Simulation summary

compound & space group & case & theory & remark & result \\
\hline
an extra Pt atom in amorphous HfO2 & - & mean over cells' lowest sites & HSE06 on r2SCAN geometries & not checked against measurements; a learned potential made the glass & transition level above valence band (+4/+2) 1.32 eV; transition level above valence band (+2/0) 2.72 eV; transition level above valence band (0/-1) 4.57 eV \\
clean (111) surface of Cu$_2$O & - & surface Cu atom (bonded to O, and to Cl of the adsorbate; 0.7 Å below the adsorbate-free surface's top heavy atom) beside reacted SiH2Cl2 (split into ClH2Si (on Cu and O) and Cl (on Cu)), coverage 0.81 per nm² & HSE06 ΔSCF on r2SCAN+rVV10 geometries & its lab check passed, but had no case like this; another termination may be more stable; the surface is metastable, as it has a lower form; includes a rearrangement of the slab; its calibration, in a metal, may not carry over; other products may be lower; less sure for a transition metal in a compound & core-level Cu 2p3/2 binding energy (from the vacuum level of the adsorbate-free surface, calibrated to one measured line) 937.82 eV \\
α-cristobalite SiO2(101) with 4.9 single silanols per nm² & - & etch step (*O)SiF3 + HCl(g) + H2O(g) → *OH + H2O(g) + SiClF3(g) (HCl breaking the last Si-O back bond, with H2O as the proton's relay; once the site has reacted with 2 HF), 1.63 nm² cell & HSE06-D3(BJ)//r2SCAN+rVV10 with a CCSD(T) cluster correction & r2SCAN+rVV10 missed its lab check on barriers; a higher saddle may lie on the way; the saddle covers only a later part of the step; the saddle may be that of another motion & transition-state energy (relative to the separated reactants) 0.29 eV \\
beta-Ga$_2$O$_3$ & #12 & gallium-site titanium neighboring gallium-site germanium, charge +1, spin 1/2, on the Ga site with 4 O at a mean 1.84 Å and the Ga site with 6 O at a mean 2.00 Å, about C1 symmetry, nucleus: Ga with 4 O at 1.83 to 1.87 Å, 3.43 Å from the atom with the most spin & r2SCAN on HSE06 geometries & rough, as it's sensitive to the k-mesh; the isotropic part lacks core polarization; in a test radical the isotropic part was over 25% off the all-electron value & isotropic ⁶⁹Ga hyperfine coupling a 13.1 MHz; axial ⁶⁹Ga hyperfine coupling b (A∥ = a + 2b) 0.61 MHz \\
C & #227 & substitutional nitrogen impurity neighboring a substitutional arsenic impurity, charge +1, Cs symmetry & r2SCAN meta-GGA & - & mean distance from N to 2 C neighbours (for the defect's N) 1.439 Å; net spin moment 1 μB \\
PtAl$_2$ & #225 & fluorite-type structure, under a constant hydrostatic tension of 2 GPa, in shear on (001) along [110], other stresses relaxed, stress and strain counted from the hydrostatic state & r2SCAN meta-GGA & past the first instability in r2SCAN & true shear stress (at 14% shear strain) 6.46 GPa; true shear stress (at 17.5% shear strain) 7.56 GPa; true shear stress (at 21% shear strain) 8.43 GPa; true shear stress (at 24.5% shear strain) 9.54 GPa; true shear stress (at 28% shear strain) 10.5 GPa; true shear stress (at 31.5% shear strain) 11.6 GPa \\
[Ge(C$_2$H$_2$O$_3$)(OH)$_4$]2− in water & - & octahedral, singlet, ligand bound by 1 alcohol O and 1 carboxyl O; ligand, in any protonation state: glycolate & B3LYP-D4/C-PCM with no outer waters & - & highest harmonic wavenumber 3811 cm-1 \\
CH$_3$C(CH)(CH$_2$)NH$_2$ on Pt(111) & - & - & r2SCAN+rVV10//rev-vdW-DF2 & the same calculation in rev-vdW-DF2 missed its lab check & formation energy (against CH4(g), NH3(g) and H2(g)) 2.78 eV \\